First-principles data

## orthorhombic disilver trioxide (No. 43), start: r²SCAN, carriers: holes
G₀W₀@r²SCAN results
minimum directional hole effective mass (G₀W₀): 3.46 m_0
hole mass m_h at the G_0W_0 level (max. over directions): 5.58 m_0
assured hole density-of-states effective mass (G0W0): 3.33 m_0
hole complexity factor (G0W0): 2.1
assured hole complexity factor (G0W0): 0.9

## tetragonal Zn₂SnS₄ (No. 82), start: r²SCAN, carriers: holes
G₀W₀@r²SCAN results
minimum directional hole effective mass (G₀W₀): 0.90 m_0
hole mass m_h at the G_0W_0 level (max. over directions): 1.16 m_0
assured hole density-of-states effective mass (G0W0): 1.31 m_0
hole complexity factor (G0W0): 1.6
assured hole complexity factor (G0W0): 1.6

## orthorhombic ScInTe₃ (No. 36), start: r²SCAN, carriers: holes
G₀W₀@r²SCAN results
minimum directional hole effective mass (G₀W₀): 0.35 m_0
hole mass m_h at the G_0W_0 level (max. over directions): 0.75 m_0
assured hole density-of-states effective mass (G0W0): 0.41 m_0
hole complexity factor (G0W0): 0.9
assured hole complexity factor (G0W0): 0.9

## InAl3N4 (Cm), start: r²SCAN, carriers: holes
G₀W₀@r²SCAN results
minimum directional hole effective mass (G₀W₀): 0.55 m_0
hole mass m_h at the G_0W_0 level (max. over directions): 15.88 m_0
assured hole density-of-states effective mass (G0W0): 1.80 m_0
hole complexity factor (G0W0): 2.4
assured hole complexity factor (G0W0): 1.8

## monoclinic In₅As₃Se₃ (No. 8), start: r²SCAN, carriers: holes
G₀W₀@r²SCAN results
minimum directional hole effective mass (G₀W₀): 0.22 m_0
hole mass m_h at the G_0W_0 level (max. over directions): 2.05 m_0
assured hole density-of-states effective mass (G0W0): 0.48 m_0
hole complexity factor (G0W0): 1.4
assured hole complexity factor (G0W0): 1.4

## orthorhombic La₂MgO₄ (No. 64), start: r²SCAN, carriers: holes
G₀W₀@r²SCAN results
minimum directional hole effective mass (G₀W₀): 1.80 m_0
hole mass m_h at the G_0W_0 level (max. over directions): 7.97 m_0
assured hole density-of-states effective mass (G0W0): 2.64 m_0
hole complexity factor (G0W0): 1.3
assured hole complexity factor (G0W0): 1.2

## rhombohedral gallium(II) sulfide (No. 166), start: r²SCAN, carriers: holes
G₀W₀@r²SCAN results
minimum directional hole effective mass (G₀W₀): 0.20 m_0
hole mass m_h at the G_0W_0 level (max. over directions): 2.32 m_0
assured hole density-of-states effective mass (G0W0): 1.07 m_0
hole complexity factor (G0W0): 3.0
assured hole complexity factor (G0W0): 3.0

## orthorhombic Rb₃NaTe₂ (No. 31), start: r²SCAN, carriers: holes
G₀W₀@r²SCAN results
minimum directional hole effective mass (G₀W₀): 2.64 m_0
hole mass m_h at the G_0W_0 level (max. over directions): 17.85 m_0
assured hole density-of-states effective mass (G0W0): 3.03 m_0
hole complexity factor (G0W0): 0.8
assured hole complexity factor (G0W0): 0.8